Calculated properties

RPBE at r²SCAN's lattice gives a complex of substitutional C and substitutional Pt in diamond cubic silicon in Fd-3m, #227 (charge 0, C3v symmetry, local vibrational mode: the highest of 2, 2-fold degenerate) a harmonic wavenumber for a supercell of 64 lattice sites with single-k-point sampling of 673 cm^-1. r²SCAN+rVV10 gives the band of the O-H stretch of OH bonded to Hf (one mode per cell) at the reacting site after the step O-HfCl3* + H2O → O-HfCl2(OH)* + HCl (earlier: HfCl4 binds at O-H and loses Cl as HCl) on α-cristobalite SiO2(101) slab bearing 4.9 single silanols (≡Si-OH) per square nanometer of surface (lateral cell size 1.6 nm²) (remark: such values missed their lab check in r2SCAN+rVV10; the product may have lower forms) a harm. freq. of 3805 cm^-1, an anharmonicity-corrected wavenumber (Morse model) of 3621 cm^-1 and an ω_harm (D in place of H) of 2769 cm^-1.